- the aqueous cleavage of the Si-O bond of SiF3-OGa(OH)2(H2O) (a cluster model of a silicate of Ga) by H3PO4, 3 further explicit waters, etchant at 1 mol/L, associative path: ωB97M-V/C-PCM//B3LYP-D4 (remark: this method missed its lab check; in ωB97M-V/SMD it lies below a neighboring minimum, so is no barrier from that side; includes the metal's uptake of water; the metal may hold too few waters; forms with a further bridge, which can be much lower, were left out) G_rel of the 4th TS (2 hydrogen transfers, 25 °C, zero at separated reactants) -19.5 kJ/mol
- OH⁻-mediated Si–Si scission of SiF3-Si(GeH3)3 (a cluster representing SiGe) in aqueous medium, microsolvated by 3 extra waters, 1 mol/L etchant, associative route: ωB97M-V/C-PCM//B3LYP-D4 (remark: this method missed its lab check) relative Gibbs energy of TS4 (hydrogen transfer, 25 °C, separated reactants taken as zero) -57.8 kJ/mol, G(product complex) − G(separated reactants) at 25 °C -169.4 kJ/mol
- Si-O bond breaking by acid hydrolysis (H3O⁺, aqueous) in the SiF3-OSiH3 cluster model of SiO2, microsolvated by 6 extra waters, 1 mol/L etchant, associative route: PBE0-D3(BJ)/SMD//B3LYP-D4 (remark: this method missed its lab check; no saddle was found, so a constrained structure stands in for it; probably too high, as the hydronium must stay beside the bond) TS4 Gibbs energy ΔG referenced to the separate reactants at 25 °C (Si–O bond rupture) 40.9 kJ/mol
- Sn silicate Si-O scission by F⁻(aq) (cluster model SiF3-OSn(OH)3), microsolvated by 3 extra waters, 1 mol/L etchant, associative route: LC-ωPBE-D3(BJ)/SMD//B3LYP-D4 (remark: this method missed its lab check; in ωB97M-V/SMD it lies below a neighboring minimum, so is no barrier from that side; includes the metal's uptake of water; the metal may hold too few waters; forms with a further bridge, which can be much lower, were left out) relative Gibbs energy of TS4 (hydrogen transfer, 25 °C, separated reactants taken as zero) -69.6 kJ/mol